| Formula | Space group | Case | Theory | Work function Φ [eV] |
|---|---|---|---|---|
| NbW₅ | Cmmm | (1 3 3) slab | r²SCAN+rVV10 | 4.3 |
| BaPd2InSn | P4/nmm | (103) surface | DFT (r2SCAN) | 3.4 |
| Ta₄GeB | P4/mcc | (2 1 1) slab | DFT (r2SCAN) | 4.4 |
| Sc4TiN5 | I4/m | (001) surface | DFT (r2SCAN) | 2.5 |
| CdIn₅O₈ | F4̄3m | (1 0 0) slab | DFT (r2SCAN) | 4.0 |
| α-ZrSi | Pnma | (211) surface | DFT (r2SCAN) | 3.7 |
| CePdIn₄ | Cmcm | (1 1 0) slab | DFT (r2SCAN) | 3.6 |
| Sc₂GaC MAX phase | - | (101̄0) slab | DFT (r2SCAN) | 2.8 |
| SrAlSi | P-6m2 | (11-22) surface | DFT-PBEsol | 3.6 |
| In₃Si₂₃ | Pm3̄n | (1 1 1) slab | DFT (r2SCAN) | 4.3 |
| Zr₅GaSb₃ | P6₃/mcm | (213̄0) slab | DFT (r2SCAN) | 3.9 |
| Ho5CuS4 | I4/m | (110) surface | DFT (r2SCAN) | 2.8 |
| Ba₃Cd₂Bi₂Sb₂ | C2/m | (0 0 1) slab | r²SCAN+rVV10 | 3.4 |
| GdAu | Cmcm | (1 1 1) slab | DFT (r2SCAN) | 3.3 |
| Sb₁₀Te₃ | R3̄m | (0001) slab | r²SCAN+D4 | 4.2 |
| HoRh₂Ge₂ | I4/mmm | (1 0 3) slab | DFT (r2SCAN) | 4.4 |
| Ti₂ZnAl | P4/mmm | (2 0 3) slab | DFT (r2SCAN) | 4.2 |
| CsCl-type ScMg | - | (1 1 0) slab | DFT (r2SCAN) | 3.9 |
| In₂Sn | C2/m | (0 0 1) slab | r²SCAN+rVV10 | 4.2 |
| La3Sb2S | P-3m1 | (01-12) surface | r²SCAN+rVV10 | 3.2 |
| Ca2AgSi3 | Fmmm | (110) surface | DFT (r2SCAN) | 3.5 |
| Tb6Ni2Hg | Immm | (101) surface, no spin | DFT (r2SCAN) | 3.4 |
| NdPd₃Se₄ | Pm3̄n | (2 1 1) slab | DFT (r2SCAN) | 4.9 |
| Hg₄In₅Te | C2/m | (1 1 3) slab | r²SCAN+rVV10 | 4.0 |